[transition-state theory on optB88-vdW//r2SCAN+rVV10] hydroxylated monoclinic ZrO2(-111), with 4.5 bridging OH per nm², carrying the product of Ru(C6H6)(chd) → Ru(C6H6)* + chd, reaction Ru(C6H6)* + H2 → Ru(H2)* + C6H6 (with the co-reactant's H-H bond parted), 10 Pa gas pressure, 1.33 nm² cell (remark: not checked against measurements; a lower path may exist; the adsorbed product is no minimum): log10 of net reaction events per site per second at 150 °C, disregarding competing reactions = -10.7, log10 of net reaction events per site per second at 250 °C, disregarding competing reactions = -7.4, log10 of net reaction events per site per second at 350 °C, disregarding competing reactions = -5.3, log10 of net reaction events per site per second at 450 °C, disregarding competing reactions = -3.7
[transition-state theory on r2SCAN+rVV10] amorphous Al2O3 surface bearing 7.2 OH groups per nm², reaction [C2H5S2]* + MoCl5 → Cl* + [C2H5S2]MoCl4 at a full inhibitor layer of 1,2-ethanedithiol (bound by ethanedithiol + OH* → C2H5S2* + H2O; 2.7 per nm²), 10 Pa gas pressure, 1.11 nm² cell (remark: not checked against measurements; an unconfirmed saddle; one patch of a glass that a learned potential made; the separated products may be too high; the slab has a lower form; with estimated vibrations): log10 of net reaction events per site per second at 250 °C, disregarding competing reactions = 4.1, log10 of net reaction events per site per second at 400 °C, disregarding competing reactions = 4.1, log10 of net reaction events per site per second at 550 °C, disregarding competing reactions = 4.0
[transition-state theory on rev-vdW-DF2//r2SCAN+rVV10] amorphous HfO2 surface bearing 6.7 OH groups per nm², reaction Hf(NEtMe)4 → Hf(NEtMe)3* + NEtMe* (Hf(NEtMe)4 = tetrakis(ethylmethylamido)hafnium), 10 Pa gas pressure, 1.19 nm² cell (remark: this method missed its lab check on sticking probabilities; crowded by its periodic images; includes a rearrangement of the surface; one patch of a glass that a learned potential made; the product can fall back, so it assumes a further step that takes 1 s; with estimated vibrations): log10 of net reaction events per site per second at 150 °C, disregarding competing reactions = -15.8, log10 of net reaction events per site per second at 250 °C, disregarding competing reactions = -15.9, log10 of net reaction events per site per second at 350 °C, disregarding competing reactions = -16.6, log10 of net reaction events per site per second at 450 °C, disregarding competing reactions = -17.1
[transition-state theory on rev-vdW-DF2//r2SCAN+rVV10] Mo(110)-(2×1)-O (0.5 ML, threefold hollow sites), reaction [C4H9S]* + HfCl4 → Cl* + [C4H9S]HfCl3 at a full inhibitor layer of butanethiol (bound by BuSH → C4H9S* + ½ H2; 5.0 per nm²), 10 Pa gas pressure, 1.82 nm² cell (remark: not checked against measurements; from a constrained structure, not a true saddle; the products lie above the transition state; the top may be a constrained point on the way into the layer; with estimated vibrations): log10 of net reaction events per site per second at 150 °C, disregarding competing reactions = -13.6, log10 of net reaction events per site per second at 250 °C, disregarding competing reactions = -11.0, log10 of net reaction events per site per second at 350 °C, disregarding competing reactions = -9.2
[transition-state theory on r2SCAN+rVV10] bare TiN(100), reaction [C4H10Si]H* + Ru(EtCp)2 → [C4H10Si]Ru(EtCp)* + EtCpH (Ru(EtCp)2 = bis(ethylcyclopentadienyl)ruthenium) at a full inhibitor layer of butylsilane (bound by SiH3(nBu) → SiC4H11* + ½ H2; 5.6 per nm²), less one molecule per cell,, 1.78 nm² cell, gas at 10 Pa (remark: not checked against measurements; from a constrained structure, not a true saddle; other bonds change too; the final products' energy is unknown; with estimated vibrations): log10 of net reaction events per site per second at 150 °C, disregarding competing reactions = -60.7, log10 of net reaction events per site per second at 250 °C, disregarding competing reactions = -49.3, log10 of net reaction events per site per second at 350 °C, disregarding competing reactions = -41.5
[transition-state theory on r2SCAN+rVV10] dimerized Si(100)-(2×1) slab bearing one NH2 per dimer along one side of the row and one H per dimer along the other, reaction N-H* + HfCl4 → N-HfCl3* + HCl, 10 Pa gas pressure, 1.18 nm² cell (remark: this method missed its lab check on sticking probabilities; the adsorbed by-product has given its proton to another atom; with estimated vibrations): log10 of net reaction events per site per second at 150 °C, disregarding competing reactions = -9.0, log10 of net reaction events per site per second at 250 °C, disregarding competing reactions = -4.2, log10 of net reaction events per site per second at 350 °C, disregarding competing reactions = -1.7, log10 of net reaction events per site per second at 450 °C, disregarding competing reactions = -1.1
[transition-state theory on optB88-vdW//r2SCAN+rVV10] bare Ru(0001) slab, reaction [C12H28NSi]* + HfCl4 → Cl* + [C12H28NSi]HfCl3* at a full inhibitor layer of (dimethylamino)dimethyl(octyl)silane (bound by SiMe2(nOct)(NMe2) → SiC12H28N* + ½ H2; 1.9 per nm²), less one molecule per cell,, 10 Pa gas pressure, 1.57 nm² cell (remark: not checked against measurements; from a constrained structure, not a true saddle; the product can fall back, so it assumes a further step that takes 1 s; the reference layer relaxed to a lower form; with estimated vibrations): log10 of net reaction events per site per second at 150 °C, disregarding competing reactions = -9.7, log10 of net reaction events per site per second at 250 °C, disregarding competing reactions = -10.3, log10 of net reaction events per site per second at 350 °C, disregarding competing reactions = -10.8
[transition-state theory on r2SCAN+rVV10] bare W(110), reaction [C5H4N]* + Mo(cht)(CO)3 → [C5H4N]Mo(cht)(CO)2* + CO (Mo(cht)(CO)3 = tricarbonyl(cycloheptatriene)molybdenum) at a full inhibitor layer of pyridine (bound by pyridine → C5H4N* + ½ H2; 4.7 per nm²), 1.48 nm² cell, gas at 10 Pa (remark: not checked against measurements; a higher saddle may lie on the way; a spectator ligand has slipped on or left its metal; an unconfirmed saddle; with estimated vibrations): log10 of net reaction events per site per second at 150 °C, disregarding competing reactions = -26.7, log10 of net reaction events per site per second at 250 °C, disregarding competing reactions = -22.5, log10 of net reaction events per site per second at 350 °C, disregarding competing reactions = -19.6